Formula	Symmetry	Theory	Remark	Ionic part of the EO coefficient r63 [pm/V]	Ionic part of the EO coefficient r41 [pm/V]	Ionic part of the EO coefficient r51 [pm/V]	Ionic part of the EO coefficient r13 [pm/V]
AlInSe4Zn	I-4	r2SCAN and r2SCAN+rVV10	signs depend on the cell's orientation	-1.03	-0.13	0.03	-0.04